First-principles data

TiNbCrN3 (space group P3m1) | DFT-r2SCAN | total magnetic moment per atom 0.40 μB per atom
MnFe3Co2Ni2 (space group Fmmm), biaxially strained by +2% in the (001) plane, cell otherwise fixed | DFT-PBE | total magnetic moment per atom 2.07 μB per atom
Mo3VTe8 (space group P-6m2), biaxial ε∥ = -3%, (0001) plane | rev-vdW-DF2 | total magnetic moment per atom 0.07 μB per atom
LiFeC2O6 (space group R32), uniaxial [0001] strain of -0.75% | DFT-PBE | total magnetic moment per atom 0.50 μB per atom